formula	space group	system	theory	result
Li2TeO3	#9	-1% biaxial strain parallel to (100)	DFT-LDA	effective mass of electrons 1.06 m0
CuPt-ordered InGaSb2	-	[11-20] axis strained uniaxially by +2%	DFT (PBEsol)	V/N 31.9 A^3/atom
Ag4CuInSn2	Pm	-3% biaxial strain in the (010) plane, other dimensions held	r2SCAN meta-GGA	mean NN distance 2.752 angstrom; minimum first-shell distance around Cu 2.670 angstrom; longest Cu–neighbour distance in the first coordination sphere 3.329 angstrom
InAl2Sb3	#156	-	HSE06 hybrid DFT	theoretical E_gap 1.07 eV
InAl3O6	#8	-0.5% biaxial strain parallel to (001)	PBE+D3(BJ)	effective mass of electrons 0.34 m0
L12 TaCo3	Pm-3m	-3% biaxial strain in the (111) plane	CHGNet 0.3.0 (machine-learned potential)	strain energy 26.28 meV/atom; mean in-plane stress σ_∥ (positive = tensile) -12.13 GPa
HfO2	-	sheet	DFT (PBEsol)	lowest zone-centre optic mode frequency (negative when imaginary) 301.1 1/cm
MnSn9O20	C2/m	-	PBE+U	magnetization M 0.10 μB/atom